DFT results

GaCdSbTe (space group R3m) by DFT (r2SCAN) → ρ 5.62 g cm⁻³, E_hull (compound itself excluded from the hull) 44 meV per atom, atomization energy per atom 2.54 eV atom⁻¹